First-principles data

CoNi2 (Cmcm, orthorhombic) was studied in DFT-r2SCAN, where its volume equals 10.6 Å³/atom.